Computed values

Formula & Symmetry & Case & Theory & Remark & γ$_{surf}$ [J/m²] \\
\hline
CoNiB2 & Amm2 & (010) surface, 7.2 Å film & PBE & doubtful: it includes the strain energy of another functional's geometry & 2.85 \\